Simulation summary

At the HSE06 on r2SCAN geometries level, a Zn atom (neighbours O at 1.93, 1.98, 1.99, 2.30 and 2.37 Å; H at 1.68 Å; nearest metal Zn at 3.00 Å; 1.68 Å from the defect) at interstitial H (charge 0; as H on metal; nearest metals Zn at 1.7 Å, Zn at 2.4 Å, Ga at 2.6 Å, Zn at 2.9 Å and Ga at 3.0 Å) in amorphous ternary oxide containing gallium and zinc in a mole ratio of 1 to 1 (remark: a learned potential made the glass; this form is never the stable one in HSE06) shows a Ns↑ − Ns↓ in the atom's PAW sphere of -0.009 electrons, a p-projected spin density integrated over the atomic PAW sphere of 0.012 electrons and an on-site d spin population (PAW sphere) of 0.091 electrons.
At the r2SCAN+rVV10 level, antiparallel bilayer PtSe₂ with AbC AcB stacking (biaxially strained by +4%, stacking written from the bottom layer up, anion sites capitalized) (remark: not checked against measurements) shows a vertical separation between the closest atomic planes of neighboring layers of 2.830 Å, an electrostatic potential offset between vacuum plateaus (top minus bottom) of 82.6 mV, a rigid-layer shear mode frequency of 17.5 cm⁻¹, a rigid-layer compressional mode frequency of 28.0 cm⁻¹, an avg. ESP at upper-layer atoms minus avg. ESP at lower-layer atoms of 71.1 mV and a sheet density of electrons donated by the lower layer to the upper layer of -3.25 ×10¹² cm⁻².
At the RPBE//r2SCAN+rVV10 level, the reaction Cl* + H* → HCl(g) (recombinative desorption) at two top atoms that surface each other across a trough (Si-Cl and Si-H) on H/Si(110) surface, H-covered everywhere but the reaction site (1.25 nm² surface cell) (remark: not checked against measurements) shows a reaction energy with products at infinite separation of 2.61 eV, a reaction energy to the adsorbed products, before desorption of 2.61 eV and an energy needed to release the adsorbed product into the gas phase of -0.01 eV.
At the r2SCAN-D4//ωB97X-D3(BJ) level, the gas-phase dissociation TeH(vinyl) → Te(vinyl) + H (remark: not checked against measurements) shows a ΔE_diss(0 K) of 2.60 eV.
At the ωB97M-V//PBE0-D3(BJ) level, the gas-phase reaction GeH3(NMe2) → GeH4 + MeN=CH2 (remark: not checked against measurements) shows a single-step barrier height in enthalpy at 298 K of 322.8 kJ mol⁻¹, a one-step activation free energy at 298 K and 1 bar of 324 kJ mol⁻¹, a one-step activation free energy at 500 K and 1 bar of 325 kJ mol⁻¹ and a one-step activation free energy at 700 K and 1 bar of 325 kJ mol⁻¹.
According to DFT-r2SCAN, Al-doped tetragonal HfO₂ (P42/nmc, 12.5% cation substitution, 3.12% of O sites vacant for charge compensation) with dopants sequentially filling adjacent cation planes perpendicular to the b axis of the polar phase (Hf₂₈Al₄O₆₂ supercell, cell shape and volume relaxed to zero stress) (remark: not checked against measurements; the tetragonal cell is distorted, and is tetragonal only on average) has an orientationally averaged ε∞ of 4.53.
At the r2SCAN ΔSCF on HSE06 geometries level, an In atom (bonded to 4 O at 2.04 to 2.12 Å; 3.6 Å from the defect's centre; 4.9 Å into the amorphous In3GaZn2O8 from the interface) at an O vacancy with added 2 H (charge +3; spin moment 1 μB; 1.9 Å into the amorphous In3GaZn2O8 from the interface) in a stack of amorphous In₃GaZn₂O₈ capped with amorphous Al₂O₃ (remark: atoms' shifts narrowly missed their lab check; one small model of the interface; the mean of any spin-split line; includes a wider rearrangement of the stack; the passivant doesn't stay bonded at the defect) shows a defect-induced shift in the In 3d binding energy of the same atom of 1.24 eV.
At the LC-ωPBE-D3(BJ)/SMD//B3LYP-D4 with no outer waters level, the aqueous conversion of [Sr(NH2OH)(H2O)7]²⁺ (dodecahedral, singlet, ligand bound by 1 amine N, protonated at O on N) to [Sr(NH2OH)(H2O)6]²⁺ (capped octahedral, singlet, ligand bound by 1 amine N, protonated at O on N) (balanced by liquid water; ligand, in any protonation state: hydroxylamine) (remark: not checked against measurements) shows a ΔG°(25 °C) of 15.3 kJ mol⁻¹.
At the rev-vdW-DF2//r2SCAN+rVV10 level, the reaction Ru(dmbd)(CO)3 → Ru(dmbd)(CO)2* + CO* (dissociative adsorption; dmbd = 2,3-dimethylbutadiene) on bare Pt(111) (1.07 nm² cell) (remark: not checked against measurements; its electronic state is in doubt) shows a ΔE_ads before reaction (negative if bound) of -2.40 eV, a ΔE_rxn from the separated reactants to the product of -2.99 eV and an energy of the product at the best site found, relative to the separated reactants of -3.63 eV.
At the r2SCAN+rVV10 level, a coherent epitaxial Zn film on Fe(100) (2 ML thick) shows a work function of 4.24 eV, a minimum interatomic distance between the first monolayer and substrate Fe of 2.55 Å, an atoms-in-molecules (AIM) charge per atom of the first layer of -0.11 e and an absolute value of the Hirshfeld-projected spin moment per atom, top layer of 0.02 μB.
At the DD-PBE0 level, hydrogen interstitial in low-density a-InGaZnO₄ with a density of 5.53 g cm⁻³ (168-atom cell, configuration 8, Fermi energy at the conduction band edge, ½H₂ reference) (remark: a learned potential made the glass; the activation energy is too high, to judge by measurements) shows an E_form,min + E_mig (long-range), charge +1 of 1.00 eV.
According to r2SCAN+rVV10, vacancy-compensated Cd-doped HfO₂ (monoclinic, P21/c) with 3.12% Cd on cation sites and 1.56% vacancies on O sites (0 GPa, Hf₃₁CdO₆₃ quasirandom supercell, single configuration) (remark: not checked against measurements) has a shortest lattice parameter of the pseudocubic cell of 5.100 Å, a bpc (apc ≤ bpc ≤ cpc) of 5.184 Å and a longest pseudocubic lattice constant of 5.274 Å.
At the r2SCAN-D4//ωB97X-D3(BJ) level, the gas-phase dissociation MoCpF → MoF + Cp (remark: not checked against measurements) shows a ΔE_diss(0 K) of 3.75 eV.
According to PBEsol + Boltzmann transport with a constant mean free path, Li₄Ba₃Sb₄ (space group Immm, No. 71) (r2SCAN-optimized geometry with lattice parameters a < b < c) (remark: not checked against measurements; without dispersion, so weakly bound layers or chains may lie too far apart; it has a gap, or nearly one, in some functional, so may be no metal) has a transverse orbital magnetoresistance ratio averaged over three axes for field times mean free path of 100 T nm of 6.0 %, a transverse orbital magnetoresistance ratio averaged over three axes for field times mean free path of 1000 T nm of 170 %, an orbital LMR at B × MFP = 100 T nm (mean of three axes) of 1.8 % and an orbital LMR at B × MFP = 1000 T nm (mean of three axes) of 16 %.
At the DFT-HSE06 level, interstitial Ir in 4H-carborundum (total spin moment of 0 μB in the +1 charge state and 1 μB in the 0 charge state) (remark: such values missed their lab check) shows a structural relaxation energy of the q = +1 state from the atomic positions of the q = 0 state of 0.76 eV, a Huang–Rhys factor S for relaxation in charge state +1 from the geometry of charge state 0 of 27, an effective phonon energy ħΩ in charge state +1, along the +1/0 configuration coordinate of 26 meV, a structural relaxation energy of the q = 0 state from the atomic positions of the q = +1 state of 0.54 eV, a Huang–Rhys factor S for relaxation in charge state 0 from the geometry of charge state +1 of 18 and an effective phonon energy ħΩ in charge state 0, along the +1/0 configuration coordinate of 26 meV.
According to ωB97M-V/SMD//B3LYP-D4, the first transition state (TS1) along the pathway by which H₃PO₄ breaks the In–P bond of InCl₂(H₂O)-PH₂ (a cluster representing InP) in water (3 further explicit waters, etchant at 1 mol/L, a path on which the metal first binds the new group; at this point: In-O forms) has a Wiberg bond index of the In–P bond to the leaving group of 0.93, a q_IAO(central In) of 1.07 e, a leaving-phosphorus IAO charge of -0.22 e and a Wiberg bond index (WBI) for the incipient In–O bond of 0.14.
According to r2SCAN on r2SCAN+rVV10 geometries, a Mo atom (bonded to 4 N) of gaseous bis(tert-butylimido)bis(dimethylamido)molybdenum (Mo(NtBu)2(NMe2)2) (isolated molecule) has a ground-state Bader charge of Mo of 2.22 e and a net Bader charge of the core-ionized molybdenum atom, core-hole charge included of 1.87 e.
According to HSE06 ΔSCF on r2SCAN+rVV10 geometries, a C atom (bonded to 3 H and C) of intact adsorbed butanal on amorphous Si₃N₄ (NH₂: 4.3 nm⁻², NH: 4.3 nm⁻²) (coverage 0.86 × 10¹⁴ cm⁻²) (remark: its lab check passed, but had no case like this; one small patch, and a learned potential made the glass; the surface is metastable, as it has a lower form; at best metastable, as a reacted form is lower) has a binding energy Eb of the carbon 1s level with respect to the vacuum level of the surface without adsorbates (calibrated to one measured line) of 289.71 eV.
According to PBE0-D3(BJ)//ωB97X-D3(BJ), dissociative electron ionisation of an isolated InFI molecule into InI⁺, atomic fluorine and 2 outgoing electrons (remark: not checked against measurements) has a thermodynamic threshold energy at 0 K of 11.55 eV.
According to r2SCAN+rVV10, polar orthorhombic (Pca21) ZrO2 with Ga on 3.12% of the cation sites and F on 1.56% of the anion sites (stress-free, one quasi-random Zr31GaO63F cell) has a mean net Bader charge of Ga of 2.01 e, a mean net Bader charge of Zr of 2.69 e, a mean net Bader charge of O of -1.34 e and a mean net Bader charge of F of -0.80 e.
According to r2SCAN ΔSCF, Sn on Ga's site next to a vacancy of Ga in β-Ga2O3 (space group C2/m) (charge -2, on the Ga site with 4 O at 1.84 to 1.87 Å, atom: O with 3 Ga at 1.89 to 1.94 Å, 2.0 Å from the defect) (remark: such values missed their lab check) has an O 1s binding energy shift with respect to the corresponding site in the pristine bulk of -1.90 eV, an O 1s binding energy minus its site-averaged value in the defect-free lattice of -1.79 eV, an initial-state O 1s binding-energy shift with respect to the corresponding site in the pristine crystal of -1.97 eV and a screening contribution to the O 1s binding-energy shift with respect to the corresponding site in the pristine crystal of 0.07 eV.
At the r2SCAN ΔSCF level, an O atom (neighbours Ga at 1.87 Å (which has 5 O), Zn at 1.97 Å (4 O), In at 2.23 Å (5 O), In at 2.31 Å (6 O); 2.96 Å from the defect) at an O vacancy (charge 0; the missing O was bonded to 2 In and 2 Zn; nearest metals Zn at 1.6 Å, Zn at 1.7 Å, In at 1.9 Å, In at 2.6 Å and Ga at 3.4 Å) in In-Ga-Zn oxide (amorphous, 2:1:2 metal atomic ratio) (remark: not checked against measurements; a learned potential made the glass) shows an O 1s binding energy relative to the average for oxygen in the defect-free film of 0.01 eV.
At the HISS level, interstitial O in amorphous In-Ga-Zn oxide (In:Ga:Zn = 3:1:1) (at a site where it rests at charge 0 as a peroxide ion, with O bonded to Ga at 1.89 Å, In at 2.23 Å, and O bonded to Zn at 2.03 Å, In at 2.24 Å) (remark: a learned potential made the glass; not checked against measurements, and a related check on crystals missed; one site in one model) shows a (2−/0) charge transition level below the CBM of 0.74 eV and a (2−/0) charge transition level above the VBM of 2.48 eV.
According to DFT-r2SCAN, an O vacancy near the interface of amorphous HfO2 on amorphous In2O3 (6.5 Å into the amorphous In2O3 from interface 2, total charge 0, reaction: the O vacancy + H2 → 2 H on its cations) (remark: one path at one site in one model; only H's modes are counted; not checked against measurements) has a zero-point energy contribution to the forward reaction barrier for hydrogen (¹H) of -0.130 eV, a ZPE correction to Ea,fwd with D in place of H of -0.092 eV, a ZPVE correction to the reverse reaction barrier with H of -0.096 eV, a ΔZPE of the reverse barrier with deuterium of -0.068 eV, a zero-point energy correction to the reaction energy, with hydrogen of -0.034 eV and a zero-point energy correction to the reaction energy, with deuterium of -0.024 eV.
At the LAK + Landauer transport level, aluminum at the Σ11 [11̄0](332) symmetrical tilt grain boundary in body-centered cubic molybdenum (on Mo sites, solute coverage 4.3 atoms/nm²) (remark: the same calculation in r2SCAN missed its lab check on pure metals' clean boundaries; may not be converged) shows a solute-induced increase in specific grain boundary resistance of -0.032 fΩ m², a specific resistance (resistance × area) of 0.925 fΩ m², a mean electron reflection probability of 51.7 % and a G/A (Landauer) of 0.5586 ×10¹⁵ S/m².
At the PBE0-D3(BJ)//ωB97X-D3(BJ) level, the gas-phase ligand-exchange reaction AlF₃ + BCl₃ → AlClF₂ + BCl₂F (remark: not checked against measurements) shows an enthalpy of reaction at 298 K of -37.2 kJ mol⁻¹.
At the DFT-r2SCAN level, Be/Si co-substituted wurtzite AlN with cation-site fractions of 25% Be and 25% Si (0 GPa, Al₂₄Be₁₂Si₁₂N₄₈ quasirandom supercell, single configuration) shows a c-axis longitudinal acoustic velocity with piezoelectric stiffening of 11.45 km s⁻¹.
At the DFT-HSE06 level, a Rh substitutional on Al in sapphire (aluminum(III) oxide) (total spin moment of 1 μB in the -1 charge state and 2 μB in the -2 charge state) (remark: the carrier changes its orbital on the way; such barriers missed their lab check, and real ones can be far lower) shows an Eb,n (classical, CC diagram, q = -1 before capture) of 0.01 eV and a Marcus electron-capture barrier, q = -1 of 0.01 eV.
According to optB88-vdW//rev-vdW-DF2, the reaction CH₂N* → CH₂* + N* on Ru/Si-terminated CsCl-type RuSi(110) (remark: not checked against measurements) has a reaction energy with each species adsorbed separately of 0.96 eV.
According to DFT-r2SCAN, a Zn atom (bonded to 4 O at 1.92 to 2.02 Å) in In-Ga-Zn oxide (amorphous, 4:2:3 metal atomic ratio) (pristine, quenched model 1) (remark: such values missed their lab check; a learned potential made the glass; the sign means little, as η is near 1) has a C_Q(⁶⁷Zn) of 5.8 MHz and a quadrupolar asymmetry of 0.99.
At the PBE0-D3(BJ) level, the gas-phase reaction [Ge(NMe2)2]2 → 2 Ge(NMe2)2 (remark: not checked against measurements) shows a ΔH_diss(298 K) of 80.5 kJ mol⁻¹ and an entropy change of the reaction at 298 K and 1 bar of 204 J/(mol K).
At the ωB97X-D3(BJ) level, gaseous ZnCl2⁺ (doublet, cation of: zinc dichloride) shows a shortest Zn–Cl bond length (central atom to ligand) of 2.040 Å, a center-to-ligand d_max(Zn–Cl) of 2.261 Å and a Cl–Zn–Cl interatomic angle of 180 degrees.